RbHfTiN3 (space group Cmcm); r2SCAN; N 2p PDOS per atom integrated over occupied states: 4.2; nitrogen 2p band centre (filled states only, valence band top at zero): -2.25 eV